First-principles data

1. RhSbP in P21/c, (100) surface, ending in Sb over Rh, from the bulk band edges: r2SCAN meta-GGA EA 4.4 eV
2. Gd$_3$NbO$_7$ in #20, (011) face, O-terminated, with O and O beneath, from the bulk band edges: r2SCAN meta-GGA EA 3.0 eV